{"compound": "reaction Ir(CH2CHCHCH2)(Cp)* → Ir(Cp)* + CH2CHCHCH2* on Ir(111) precovered with 1.9 (Cp) per nm²", "system": "1.61 nm² surface supercell", "method": "rev-vdW-DF2", "remark": "the layer has a lower arrangement that the search missed; DFT didn't follow the whole path", "Ir-C distance in the transition state (breaking bond) [Å]": 2.10, "magnitude of the transition state's imaginary frequency (rigid slab) [cm-1]": 258, "net Bader charge on the adsorbate in the transition state [e]": 0.17, "zero-point correction to the forward barrier [eV]": -0.16}